Simulation summary

orthorhombic CuAgAs2Te2 in Pmn2_1
functional: DFT-PBE
D(E) averaged from about 0.4 eV below to about 0.4 eV above EF: 0.244 states/eV per atom

TiOHCl in Pmm2
functional: DFT-PBE
D(E) averaged from about 0.4 eV below to about 0.4 eV above EF: 0.396 states/eV per atom
spin polarization ratio near the Fermi energy: 21.24 %
largest local magnetic moment (spin contribution): 1.104 μB

1T-PtSe2 in P-3m1
functional: PBE+D3(BJ)
D(E) averaged from about 0.4 eV below to about 0.4 eV above EF: 0.250 states/eV per atom

PdNiSi in P31m, Sn substituting for Si (next to 3 Ni and 6 Pd), 1 in 9
functional: DFT (r2SCAN)
D(E) averaged from about 0.4 eV below to about 0.4 eV above EF: 0.234 states/eV per atom

MnCo4Ni3 in P-4m2, neutral Ni-on-Mn antisite, 32-atom cell
functional: DFT-PBEsol
D(E) averaged from about 0.4 eV below to about 0.4 eV above EF: 1.242 states/eV per atom
spin polarization ratio near the Fermi energy: -38.35 %
total magnetic moment per cell: 42.11 μB
largest local magnetic moment (spin contribution): 2.701 μB

B20 NiSi, Al(Ni) defect, with 25% aluminum
functional: SCAN
D(E) averaged from about 0.4 eV below to about 0.4 eV above EF: 0.373 states/eV per atom

tetragonal In3Cu3VTi in P4mm
functional: DFT-PBEsol
D(E) averaged from about 0.4 eV below to about 0.4 eV above EF: 0.740 states/eV per atom

BaNiS2 in P4/nmm, Fe substituting for Ni, 25% Fe
functional: DFT-PBE
remark: doubtful
D(E) averaged from about 0.4 eV below to about 0.4 eV above EF: 0.508 states/eV per atom
spin polarization ratio near the Fermi energy: -3.19 %
total magnetic moment per cell: 1.495 μB
largest local magnetic moment (spin contribution): 2.268 μB

orthorhombic GaIn2Te3 in Immm, neutral V(Te) defect (site 1 of 2), periodic cell with 30 atoms
functional: DFT (LDA)
D(E) averaged from about 0.4 eV below to about 0.4 eV above EF: 0.443 states/eV per atom

rock-salt InN in Fm-3m, neutral In(N) defect, periodic cell with 32 atoms
functional: DFT-PBE
remark: doubtful
D(E) averaged from about 0.4 eV below to about 0.4 eV above EF: 0.224 states/eV per atom

Zn3Si2GeS9, 2D slab
functional: PBE+D3(BJ)
D(E) averaged from about 0.4 eV below to about 0.4 eV above EF: 0.215 states/eV per atom

trigonal MoTiWS6 in P3m1, As(S) defect (site 5 of 6), with 16.7% arsenic
functional: r2SCAN+D3(BJ)
D(E) averaged from about 0.4 eV below to about 0.4 eV above EF: 0.474 states/eV per atom

face-centered cubic Rh, neutral N(i) defect, periodic cell with 27 atoms
functional: DFT-PBEsol
D(E) averaged from about 0.4 eV below to about 0.4 eV above EF: 1.322 states/eV per atom

hexagonal AlMoNbC in P-6m2
functional: revPBE
D(E) averaged from about 0.4 eV below to about 0.4 eV above EF: 0.473 states/eV per atom

trigonal TiZrHfSe6 in P3m1, neutral V(Hf) defect, periodic cell with 36 atoms
functional: PBE+D3(BJ)
remark: doubtful: the average over energy may be far from the value at the Fermi level itself, and can even change the other way
D(E) averaged from about 0.4 eV below to about 0.4 eV above EF: 0.418 states/eV per atom

alpha-SnO
functional: DFT (LDA)
D(E) averaged from about 0.4 eV below to about 0.4 eV above EF: 0.043 states/eV per atom

orthorhombic Ni3CoSi8 in Cmmm, neutral V(Ni) defect (site 1 of 2), periodic cell with 24 atoms
functional: DFT (LDA)
D(E) averaged from about 0.4 eV below to about 0.4 eV above EF: 0.276 states/eV per atom

trigonal Al2Nb3TiC2 in P3m1
functional: DFT-PBEsol
D(E) averaged from about 0.4 eV below to about 0.4 eV above EF: 0.371 states/eV per atom

rhombohedral HfZrCN in R3m, neutral Hf(Zr) defect, periodic cell with 28 atoms
functional: DFT-PBEsol
D(E) averaged from about 0.4 eV below to about 0.4 eV above EF: 0.234 states/eV per atom

In2GaSb3 in P3m1, Mg substituting for Ga, 1 in 4
functional: DFT-PBEsol
D(E) averaged from about 0.4 eV below to about 0.4 eV above EF: 0.169 states/eV per atom

NbWS3Se in P1, neutral S vacancy (site 6 of 6), 24-atom cell
functional: vdW-DF-cx
D(E) averaged from about 0.4 eV below to about 0.4 eV above EF: 0.389 states/eV per atom

trigonal Pt2TiS2Se4 in P3m1
functional: PBE+D3(BJ)
D(E) averaged from about 0.4 eV below to about 0.4 eV above EF: 0.297 states/eV per atom

monoclinic Ta5Zr2C7 in C2/m
functional: DFT (r2SCAN)
D(E) averaged from about 0.4 eV below to about 0.4 eV above EF: 0.273 states/eV per atom

HfTa2C3 in P-3m1, P substituting for C (site 2 of 3), 5.56% P
functional: DFT-PBE
D(E) averaged from about 0.4 eV below to about 0.4 eV above EF: 0.277 states/eV per atom

monoclinic Mo2Ta2S5Te3 in Cm, P(S) defect (site 3 of 5), 1 of 10 replaced
functional: vdW-DF-C09
D(E) averaged from about 0.4 eV below to about 0.4 eV above EF: 0.511 states/eV per atom

rhombohedral Pt2LaSi in R-3m, neutral V(Si) defect, periodic cell with 32 atoms
functional: DFT-PBE
D(E) averaged from about 0.4 eV below to about 0.4 eV above EF: 0.503 states/eV per atom

A15 Mo3Si in Pm-3n, W(Mo) defect, with 16.7% tungsten
functional: DFT-PBE
D(E) averaged from about 0.4 eV below to about 0.4 eV above EF: 0.445 states/eV per atom

B1 HfN, neutral N(i) defect, periodic cell with 32 atoms
functional: DFT (LDA)
D(E) averaged from about 0.4 eV below to about 0.4 eV above EF: 0.282 states/eV per atom

orthorhombic GeSi3C3Sn in Pmm2, neutral V(C) defect (3-fold site), periodic cell with 32 atoms
functional: PBE+D3(BJ)
D(E) averaged from about 0.4 eV below to about 0.4 eV above EF: 0.170 states/eV per atom

Sc2PCl3 in P4/mmm
functional: DFT (LDA)
remark: doubtful
D(E) averaged from about 0.4 eV below to about 0.4 eV above EF: 0.308 states/eV per atom

orthorhombic SnAlCu6 in Pmm2, neutral V(Al) defect, periodic cell with 32 atoms
functional: DFT-PBE
D(E) averaged from about 0.4 eV below to about 0.4 eV above EF: 0.302 states/eV per atom

tetragonal Fe4CrB2Si in I4/mcm
functional: DFT-PBEsol
D(E) averaged from about 0.4 eV below to about 0.4 eV above EF: 0.966 states/eV per atom
spin polarization ratio near the Fermi energy: -15.05 %
largest local magnetic moment (spin contribution): 1.329 μB